First-principles data

TiSiC2 (P63mc) / PET-OMAD-S (machine-learned potential) / formation energy -0.07 eV per atom